Calculated properties

Crystal & Space group & System & Theory & Remark & Net spin on the atom (in its Voronoi cell) [electrons] & Net s spin on the atom (in its PAW sphere) [electrons] & Net p spin on the atom (in its PAW sphere) [electrons] & Net d spin on the atom (in its PAW sphere) [electrons] \\
\hline
diamond cubic Si & Fd-3m & interstitial Nb, charge 0, spin 1/2, about C3v symmetry, nucleus: Nb with 10 Si at 2.45 to 2.81 Å, part of the defect and with the most spin & hybrid DFT (HSE06) & sensitive to the k-mesh & 0.424 & 0.003 & 0.003 & 0.357 \\